| compound | space group | theory | remark | result |
|---|---|---|---|---|
| AgPd<sub>2</sub>AuSb<sub>2</sub> | P3m1 | MACE-MPA-0 (machine-learned potential) | without LO-TO splitting | highest-frequency Γ mode without LO–TO splitting 122 cm⁻¹ |
| ordered CuIn<sub>0.5</sub>Ga<sub>0.5</sub>O<sub>2</sub> | P-3m1 | PBE+D3 | - | modulus of rigidity (Hill average) 41.03 GPa; E<sub>VRH</sub> 111.6 GPa; elastic stiffness constant C<sub>11</sub> 173.5 GPa; elastic stiffness constant C<sub>12</sub> 77.50 GPa; elastic stiffness constant C<sub>13</sub> 96.93 GPa |